Computed values

At the ωB97M-V//ωB97X-D3(BJ) level, gaseous ScEt3 (name: triethylscandium) shows a Sc 4s character of the excess-electron orbital in the rearranged anion of 33 %, a Sc 3d character of the excess-electron orbital in the rearranged anion of 32 %, a C 2p character of the excess-electron orbital in the rearranged anion of 4 %, a part of the additional electron's orbital in the structurally rearranged anion not attributable to the isolated atoms' occupied shells of 27 % and a root-mean-square radius of the orbital occupied by the excess electron in the rearranged anion of 2.5 Å.